* trigonal Ca2Sr (P-3m1): r²SCAN volume-normalised absorption cross-section of a small spherical particle in water over 400–700 nm 81 μm²/μm³, volume-normalised absorption cross-section of a small spherical particle in water over 700–1350 nm 6.1 μm²/μm³
* triclinic C7H4O2ClF (P-1): r2SCAN+rVV10 B/G 2.35, longitudinal acoustic velocity 3.72 km s⁻¹, vt 1.94 km s⁻¹, Debye velocity 2.17 km s⁻¹, Debye temperature 295 K, κph,min 0.88 W/m-K